gold antimonide Au5Sb3 (space group Pmm2, orthorhombic), phosphorus atom occupying an antimony lattice site (PSb) (site 1 of 3), 1 in every 12 substituted | hybrid DFT (HSE06) (remark: doubtful) | density of states within about 0.4 eV of the Fermi level: 0.269 states/eV per atom
Fe-Co-Pt-Ni compound Fe2CoPtNi8 (space group P2/m, monoclinic) | DFT-PBEsol | density of states within about 0.4 eV of the Fermi level: 1.083 states/eV per atom | spin polarisation near the Fermi level: -49.02 % | largest spin moment on one atom: 2.804 μB
Mg-In compound Mg4In3 (space group P63/m, hexagonal) | DFT-PBEsol | density of states within about 0.4 eV of the Fermi level: 0.419 states/eV per atom
palladium nickel platinum germanide PdNi5PtGe4 (space group P3m1, trigonal) | HSE12s | density of states within about 0.4 eV of the Fermi level: 0.328 states/eV per atom
TiAl3-type InPd3, yttrium atom occupying an indium lattice site (YIn), with 12.5% yttrium | DFT (r2SCAN) | density of states within about 0.4 eV of the Fermi level: 0.469 states/eV per atom
strontium iridium ruthenium oxide Sr4IrRuO8 (space group Cmmm, orthorhombic) | DFT (r2SCAN) | density of states within about 0.4 eV of the Fermi level: 0.212 states/eV per atom | spin polarisation near the Fermi level: -56.19 %
ytterbium nickel phosphide Yb2Ni12P7 (space group P-6, hexagonal), selenium atom occupying a phosphorus lattice site (SeP) (3-fold site), 1 in every 14 substituted | hybrid DFT (HSE06) (remark: doubtful: the average over energy may be far from the value at the Fermi level itself, and can even change the other way) | density of states within about 0.4 eV of the Fermi level: 0.418 states/eV per atom
PdPt7Ge2Si6 (space group Pm, monoclinic), neutral platinum self-interstitial (Pt(i)), periodic cell with 32 atoms | r2SCAN+SOC | density of states within about 0.4 eV of the Fermi level: 0.242 states/eV per atom
Sc4BiTe2Se (space group P2/m), W substituting for Bi, 1 in 4 | hybrid DFT (HSE06) | density of states within about 0.4 eV of the Fermi level: 0.427 states/eV per atom
zirconium iridium platinum silicide Zr2Ir3PtSi4 (space group P-4m2, tetragonal) | r2SCAN+D3(BJ)-ATM | density of states within about 0.4 eV of the Fermi level: 0.350 states/eV per atom
Au-In-Ga-Sn compound Au3InGaSn (space group P21/m, monoclinic), neutral tin on the gallium site (SnGa), periodic cell with 24 atoms | HSEsol | density of states within about 0.4 eV of the Fermi level: 0.297 states/eV per atom
AuIn2 (space group Fm-3m), Ru substituting for In, 25% Ru | optB88-vdW | density of states within about 0.4 eV of the Fermi level: 0.749 states/eV per atom
La5B2N4O2 (space group P-1, triclinic), neutral lanthanum monovacancy (VLa) (6-fold site), periodic cell with 26 atoms | OFR2 | density of states within about 0.4 eV of the Fermi level: 0.163 states/eV per atom
yttrium platinum silicide Y2PtSi3 (space group P6/mmm, hexagonal) | hybrid DFT (HSE06) | density of states within about 0.4 eV of the Fermi level: 0.274 states/eV per atom
zirconium nickel gallium antimonide Zr2Ni4GaSb (space group P-3m1, trigonal), neutral antimony monovacancy (VSb), periodic cell with 32 atoms | DFT (r2SCAN) | density of states within about 0.4 eV of the Fermi level: 0.542 states/eV per atom
magnesium rhodium cobalt antimonide Mg2RhCoSb2 (space group C2/c, monoclinic), tin atom occupying an antimony lattice site (SnSb), 1 in every 8 substituted | DFT-PBEsol | density of states within about 0.4 eV of the Fermi level: 0.578 states/eV per atom | spin polarisation near the Fermi level: -1.09 % | net spin moment of the cell: 3.373 μB | largest spin moment on one atom: 0.805 μB